First-principles data

Pt7Au (space group No. 225)
functional: r2SCAN+SOC
cell volume per atom: 15.5 Å3/atom